| crystal | experiment | method | n_∞ | optical dielectric constant | n(589 nm) | zero-frequency electronic birefringence Δn(0) | birefringence at a wavelength of 589 nm | Abbe value |
|---|---|---|---|---|---|---|---|---|
| dmitryivanovite (monocalcium aluminate) | refractive index 1.643 (at 589 nm), size of the birefringence 0.02 (single crystal, at 589 nm) | r²SCAN shifted to the HSE06 gap | 1.64 | 2.70 | 1.66 | 0.020 | 0.021 | 61 |